Computed values

- GaSc3O [Pm-3m, no. 221]: DFT-r2SCAN volume 16.3 Å³/atom
- Zn2BaP2 [P-3m1, no. 164]: DFT-r2SCAN electronic permittivity by r2SCAN 10.51